Computed values

amorphous SiO2 bearing 4.1 OH groups per square nanometer, N atom (in a molecule with no bond to the surface; bonded to 2 C; accepting an H bond from O) of intact adsorbed 1,2,4-triazole, adsorption density 0.69 nm⁻² by PBEsol ΔSCF on r2SCAN+rVV10 geometries (remark: not checked against measurements; one small patch, and a learned potential made the glass; the surface is metastable, as it has a lower form) => core-level N 1s binding-energy shift (relative to N bonded to 2 C in gaseous triazole) 0.29 eV
beta-silicon nitride, V_Si–O_N, charge -3, on the N site with 3 Si at 1.73 Å, atom: N with 2 Si at 1.61 to 1.62 Å, 1.9 Å from the defect by PBEsol ΔSCF on r2SCAN geometries (remark: such values missed their lab check) => N 1s binding energy shift with respect to the corresponding site in the pristine bulk -3.95 eV, ΔEB(N 1s) relative to the perfect-crystal N site average -3.86 eV
hydroxylated monoclinic HfO2(-111), with 2.3 terminal OH and 2.3 bridging OH per nm², N atom (in C4H12HfN2; bonded to 2 C and Hf) of the adsorbed product of the step O-H* + O-Hf(NMe2)3* → (O)2Hf(NMe2)2* + HNMe2 (earlier: Hf(NMe2)4 binds at O-H and loses NMe2 as HNMe2), coverage 0.76 per nm² by r2SCAN ΔSCF on r2SCAN+rVV10 geometries (remark: not checked against measurements; the product may have lower forms) => N 1s ΔBE (ref.: N bound to 2 C and 1 Hf in gaseous Hf[N(CH3)2]4) -0.34 eV, nitrogen 1s chemical shift (initial-state part, relative to nitrogen bonded to 2 C and Hf in TDMAH vapour) 0.56 eV, N 1s binding-energy shift due to final-state effects, relative to nitrogen bonded to 2 C and Hf in gaseous tetrakis(dimethylamido)hafnium -0.90 eV
(0001) face of ruthenium with 25% of its hcp hollows filled by oxygen in a 2×2 superstructure, N atom (in C6H18N3Sn; bonded to 2 C and Sn, and to Ru of the surface) of reacted Sn(NMe2)4 (split into C6H18N3Sn (on Ru) and C2H6N (on Ru)), adsorption density 0.99 nm⁻² by RPBE ΔSCF on r2SCAN+rVV10 geometries (remark: not checked against measurements; other products may be lower) => N 1s binding energy shift with respect to N bound to 2 C and one Sn in gas-phase TDMASn after adding the work function of the adsorbate-free surface -0.22 eV
wurtzite AlN (P63mc), interstitial C, charge +2, atom: N with 1 C at 1.19 Å and 3 Al at 2.09 Å, 1.2 Å from the defect by HSE06 ΔSCF on r2SCAN geometries (remark: such values missed their lab check) => N 1s core-level shift relative to the perfect crystal 4.82 eV